r2SCAN+rVV10 predicts that NiRh2Zn3 (No. 164) has an elongation of the equilibrium shape of 1.01, a flatness of the equilibrium shape of 1, a mean surface energy of the equilibrium shape of 2.244 J/m², a formation energy of a 5 nm particle of -0.168 eV per atom and a sphericity of the equilibrium shape of 0.95.
r2SCAN+rVV10 predicts that BaSnSb2 (No. 140) has an elongation of the equilibrium shape of 1.06, a flatness of the equilibrium shape of 1, a mean surface energy of the equilibrium shape of 0.57 J/m², a formation energy of a 5 nm particle of -0.525 eV per atom and a sphericity of the equilibrium shape of 0.97.
r2SCAN+rVV10 predicts that In4BiAs3 (No. 215) has an elongation of the equilibrium shape of 1, a flatness of the equilibrium shape of 1, a share of the equilibrium shape on its main form of face of 94 %, a mean surface energy of the equilibrium shape of 0.574 J/m², a formation energy of a 5 nm particle of -0.101 eV per atom and a sphericity of the equilibrium shape of 0.92.
r2SCAN gives Hf2Zr2N3 (C2/m) an elongation of the equilibrium shape of 1.03, a flatness of the equilibrium shape of 1.033, a share of the equilibrium shape on its main form of face of 64 %, a mean surface energy of the equilibrium shape of 1.72 J/m², a formation energy of a 5 nm particle of -1.491 eV per atom and a sphericity of the equilibrium shape of 0.83.
r2SCAN+rVV10 predicts that Sc4C2Br5 (No. 12) has an elongation of the equilibrium shape of 1.98, a flatness of the equilibrium shape of 1.189, a share of the equilibrium shape on its main form of face of 41 %, a mean surface energy of the equilibrium shape of 0.37 J/m², a formation energy of a 5 nm particle of -1.415 eV per atom and a sphericity of the equilibrium shape of 0.79.
r2SCAN+rVV10 predicts that Sr2Mg5Ag5 (Pmmm) has an elongation of the equilibrium shape of 1.11, a flatness of the equilibrium shape of 1.01, a mean surface energy of the equilibrium shape of 0.90 J/m², a formation energy of a 5 nm particle of -0.021 eV per atom and a sphericity of the equilibrium shape of 0.96.
r2SCAN gives Ruddlesden-Popper Eu3Ti2O7 an elongation of the equilibrium shape of 1, a flatness of the equilibrium shape of 1.13, a share of the equilibrium shape on its main form of face of 36 %, a mean surface energy of the equilibrium shape of 1.103 J/m² and a formation energy of a 5 nm particle of -3.285 eV per atom.
r2SCAN+rVV10 predicts that tiemannite (HgSe) has an elongation of the equilibrium shape of 1, a flatness of the equilibrium shape of 1, a share of the equilibrium shape on its main form of face of 54 %, a mean surface energy of the equilibrium shape of 0.28 J/m², a formation energy of a 5 nm particle of -0.164 eV per atom and a sphericity of the equilibrium shape of 0.94.
r2SCAN gives Sc3O (No. 182) (remark: with most of the surface rearranged) an elongation of the equilibrium shape of 1.16, a flatness of the equilibrium shape of 1, a mean surface energy of the equilibrium shape of 1.21 J/m², a formation energy of a 5 nm particle of -1.402 eV per atom, a sphericity of the equilibrium shape of 0.94 and a share of the equilibrium shape on {0001} of 10.1 %.
r2SCAN predicts that Cr3Ir7 (No. 12) has an elongation of the equilibrium shape of 1.02, a flatness of the equilibrium shape of 1.01, a mean surface energy of the equilibrium shape of 2.70 J/m², a formation energy of a 5 nm particle of 0.063 eV per atom and a sphericity of the equilibrium shape of 0.92.
r2SCAN gives CaSn2O5 (No. 63) an elongation of the equilibrium shape of 1.04, a flatness of the equilibrium shape of 1.5, a share of the equilibrium shape on its main form of face of 51 %, a mean surface energy of the equilibrium shape of 0.93 J/m², a formation energy of a 5 nm particle of -2.053 eV per atom and a sphericity of the equilibrium shape of 0.869.
r2SCAN gives Cu2ZrIn (Fm-3m) an elongation of the equilibrium shape of 1, a flatness of the equilibrium shape of 1, a mean surface energy of the equilibrium shape of 1.63 J/m², a formation energy of a 5 nm particle of -0.077 eV per atom and a sphericity of the equilibrium shape of 0.98.
r2SCAN gives MnAl6 (Cmcm) an elongation of the equilibrium shape of 1.07, a flatness of the equilibrium shape of 1.01, a mean surface energy of the equilibrium shape of 1.26 J/m², a formation energy of a 5 nm particle of 0.032 eV per atom and a sphericity of the equilibrium shape of 0.97.
r2SCAN predicts that HfFe4Al8 (No. 139) has an elongation of the equilibrium shape of 1.061, a flatness of the equilibrium shape of 1, a share of the equilibrium shape on its main form of face of 31 %, a mean surface energy of the equilibrium shape of 1.96 J/m², a formation energy of a 5 nm particle of -0.141 eV per atom and a sphericity of the equilibrium shape of 0.96.
r2SCAN gives Sc3Zr2 (C2/m) an elongation of the equilibrium shape of 1.02, a flatness of the equilibrium shape of 1.04, a share of the equilibrium shape on its main form of face of 14.9 %, a mean surface energy of the equilibrium shape of 1.44 J/m², a formation energy of a 5 nm particle of 0.301 eV per atom and a sphericity of the equilibrium shape of 0.95.
r2SCAN gives TaMoN (No. 129) an elongation of the equilibrium shape of 1, a flatness of the equilibrium shape of 1.74, a share of the equilibrium shape on its main form of face of 47 %, a mean surface energy of the equilibrium shape of 2.10 J/m², a formation energy of a 5 nm particle of -0.649 eV per atom and a sphericity of the equilibrium shape of 0.82.
r2SCAN gives LaVO3 (Pnma) an elongation of the equilibrium shape of 1.03, a flatness of the equilibrium shape of 1.028, a mean surface energy of the equilibrium shape of 1.33 J/m², a formation energy of a 5 nm particle of -3.159 eV per atom and a sphericity of the equilibrium shape of 0.92.
r2SCAN+D4 gives Y3N2 (R-3m) an elongation of the equilibrium shape of 1, a flatness of the equilibrium shape of 1.17, a mean surface energy of the equilibrium shape of 1.18 J/m² and a formation energy of a 5 nm particle of -1.401 eV per atom.
r2SCAN+rVV10 predicts that BaCu2GeS4 (No. 152) has an elongation of the equilibrium shape of 1, a flatness of the equilibrium shape of 1.032, a share of the equilibrium shape on its main form of face of 33 %, a mean surface energy of the equilibrium shape of 0.70 J/m², a formation energy of a 5 nm particle of -0.859 eV per atom and a sphericity of the equilibrium shape of 0.95.
r2SCAN+rVV10 predicts that K3Nb(O2)4 (No. 121) has an elongation of the equilibrium shape of 1, a flatness of the equilibrium shape of 1.13, a share of the equilibrium shape on its main form of face of 59 %, a mean surface energy of the equilibrium shape of 0.49 J/m², a formation energy of a 5 nm particle of -1.528 eV per atom and a sphericity of the equilibrium shape of 0.93.
r2SCAN gives InZr3N2 (No. 194) an elongation of the equilibrium shape of 1.2, a flatness of the equilibrium shape of 1, a share of the equilibrium shape on its main form of face of 49 %, a mean surface energy of the equilibrium shape of 1.66 J/m², a formation energy of a 5 nm particle of -1.236 eV per atom and a sphericity of the equilibrium shape of 0.94.
r2SCAN predicts that SrGd2O4 (No. 62) has an elongation of the equilibrium shape of 1.079, a flatness of the equilibrium shape of 1.18, a share of the equilibrium shape on its main form of face of 27 %, a mean surface energy of the equilibrium shape of 1.12 J/m², a formation energy of a 5 nm particle of -3.374 eV per atom and a sphericity of the equilibrium shape of 0.93.
r2SCAN gives CuGaCr4S8 (F-43m) (remark: with most of the surface rearranged) an elongation of the equilibrium shape of 1, a flatness of the equilibrium shape of 1, a mean surface energy of the equilibrium shape of 0.72 J/m², a formation energy of a 5 nm particle of -0.892 eV per atom and a sphericity of the equilibrium shape of 0.912.
r2SCAN gives Ruddlesden–Popper Sr3Ti2O7 (No. 139) an elongation of the equilibrium shape of 1, a flatness of the equilibrium shape of 1.33, a share of the equilibrium shape on its main form of face of 40 %, a mean surface energy of the equilibrium shape of 0.966 J/m², a formation energy of a 5 nm particle of -3.288 eV per atom and a sphericity of the equilibrium shape of 0.88.
r2SCAN gives CaAgF4 (No. 140) an elongation of the equilibrium shape of 1.2, a flatness of the equilibrium shape of 1, a share of the equilibrium shape on its main form of face of 75 %, a mean surface energy of the equilibrium shape of 0.56 J/m², a formation energy of a 5 nm particle of -2.734 eV per atom and a sphericity of the equilibrium shape of 0.90.
r2SCAN+rVV10 predicts that monoclinic HfO2 (No. 14) has an elongation of the equilibrium shape of 1.03, a flatness of the equilibrium shape of 1.12, a share of the equilibrium shape on its main form of face of 45 %, a mean surface energy of the equilibrium shape of 1.65 J/m², a formation energy of a 5 nm particle of -3.708 eV per atom and a sphericity of the equilibrium shape of 0.901.
r2SCAN gives Pd3Se8 (No. 148) an elongation of the equilibrium shape of 1, a flatness of the equilibrium shape of 1.023, a share of the equilibrium shape on its main form of face of 91 %, a mean surface energy of the equilibrium shape of 0.28 J/m², a formation energy of a 5 nm particle of -0.179 eV per atom and a sphericity of the equilibrium shape of 0.84.
r2SCAN predicts that Hf4ON (No. 14) has an elongation of the equilibrium shape of 1.07, a flatness of the equilibrium shape of 1.1, a mean surface energy of the equilibrium shape of 2.02 J/m², a formation energy of a 5 nm particle of -1.370 eV per atom and a sphericity of the equilibrium shape of 0.94.
r2SCAN gives W2Al3Ge (No. 1) an elongation of the equilibrium shape of 1.08, a flatness of the equilibrium shape of 1.01, a share of the equilibrium shape on its main form of face of 20 %, a mean surface energy of the equilibrium shape of 1.958 J/m², a formation energy of a 5 nm particle of 0.143 eV per atom and a sphericity of the equilibrium shape of 0.94.
r2SCAN+rVV10 gives Ge(TeO3)2 (No. 14) (remark: with most of the surface rearranged) an elongation of the equilibrium shape of 1.17, a flatness of the equilibrium shape of 1.13, a share of the equilibrium shape on its main form of face of 51 %, a mean surface energy of the equilibrium shape of 0.784 J/m², a formation energy of a 5 nm particle of -1.277 eV per atom and a sphericity of the equilibrium shape of 0.90.
r2SCAN predicts that UPd2Ge2 (No. 139) has an elongation of the equilibrium shape of 1, a flatness of the equilibrium shape of 1.26, a share of the equilibrium shape on its main form of face of 43 %, a mean surface energy of the equilibrium shape of 1.148 J/m², a formation energy of a 5 nm particle of -0.428 eV per atom and a sphericity of the equilibrium shape of 0.93.
r2SCAN gives Zr3ZnN (No. 63) an elongation of the equilibrium shape of 1, a flatness of the equilibrium shape of 1.14, a share of the equilibrium shape on its main form of face of 26 %, a mean surface energy of the equilibrium shape of 1.916 J/m², a formation energy of a 5 nm particle of -0.753 eV per atom and a sphericity of the equilibrium shape of 0.95.